Ti4WMn5 (P4/mmm)
functional: DFT-PBEsol
bulk modulus B: 194 GPa

MnFe2Co3 (Cmmm)
functional: DFT-PBEsol
bulk modulus B: 198 GPa

Sn6TeSe3S4 (P1)
functional: PET-OMat-S (machine-learned potential)
bulk modulus B: 21 GPa

Sr2VInAl2S8 (P-42m)
functional: DFT-HSE06
bulk modulus B: 35 GPa

PdNiSb4 (P21/c)
functional: MACE-MPA-0 (machine-learned potential)
bulk modulus B: 83 GPa

davemaoite (calcium metasilicate) (Pm-3m)
functional: DFT (LDA)
bulk modulus B: 250 GPa
experiment: bulk modulus = 246 GPa (perovskite, 298 K, extrapolated to zero pressure (unquenchable phase), K0' fixed at 4, XRD compression)

Ca2Zn3Al (Cm)
functional: MACE-MPA-0 (machine-learned potential)
bulk modulus B: 44 GPa

Si2CSn (Ama2)
functional: PET-OMAD-S (machine-learned potential)
bulk modulus B: 96 GPa

diniobium carbide (P-3m1)
functional: PET-OMat-S (machine-learned potential)
bulk modulus B: 211 GPa

CdZn2HgSe3Te (Cm)
functional: DFT-PBEsol
bulk modulus B: 54 GPa

Pt2NiAg (P4/mmm)
functional: EAM (force field)
bulk modulus B: 175 GPa

HfZr2S6 (P-31m)
functional: r2SCAN+D3(BJ)
bulk modulus B: 39 GPa

SrLa3LiMg (I4/mmm)
functional: PET-OMat-S (machine-learned potential)
bulk modulus B: 23 GPa

InAl3P3Sb (Pm)
functional: MACE-MPA-0+D3(BJ) (machine-learned potential)
bulk modulus B: 83 GPa

HoOH (F-43m)
functional: DFT-PBEsol
remark: doubtful
bulk modulus B: 91 GPa

InBiTe2 (R3m)
functional: DFT-PBEsol
bulk modulus B: 31 GPa

Co2BiO6 (P-31m)
functional: DFT-PBEsol
bulk modulus B: 138 GPa

InGaSb2 (P3m1)
functional: MACE-MPA-0 (machine-learned potential)
bulk modulus B: 44 GPa

BaPdP (P63/mmc)
functional: DFT-PBEsol
bulk modulus B: 76 GPa

Co5PdNi6 (Cmmm)
functional: PET-OMat-S (machine-learned potential)
bulk modulus B: 188 GPa

CaZr5N6 (C2/m)
functional: DFT-PBEsol
bulk modulus B: 241 GPa

Sc3In2Al2N7 (R-3m)
functional: MACE-MPA-0 (machine-learned potential)
bulk modulus B: 203 GPa

Zr4AuIn3 (P4/mmm)
functional: PET-OMAD-S (machine-learned potential)
bulk modulus B: 102 GPa

Tl3Al2GaSe4Te2 (Cm)
functional: PET-OMAD-S+D3(BJ) (machine-learned potential)
bulk modulus B: 34 GPa

strontium nickelate (P63mc)
functional: DFT-PBEsol
bulk modulus B: 83 GPa

La2Ag3CuAl4 (P-4m2)
functional: PET-MAD-S 1.6 (machine-learned potential)
bulk modulus B: 79 GPa

SrSbO2Cl (Cmcm)
functional: SevenNet-0+D3(BJ) (machine-learned potential)
bulk modulus B: 59 GPa

Y2Cu2Ga (C2/c)
functional: MACE-MPA-0 (machine-learned potential)
bulk modulus B: 73 GPa

Cs4Na2Li2TeSe3 (Fmm2)
functional: PET-OMat-S+D3(BJ) (machine-learned potential)
bulk modulus B: 20 GPa

Cs2PtIClBr2 (Pm)
functional: DFT-HSE06
bulk modulus B: 8 GPa

Cr3Ru (P4/mmm)
functional: SevenNet-l3i5 (machine-learned potential)
remark: doubtful: it relaxed to a cell whose proportions differ from the given one's by over 8%
bulk modulus B: 222 GPa

Ti4Fe5Ga (P4/mmm)
functional: DFT-PBEsol
bulk modulus B: 211 GPa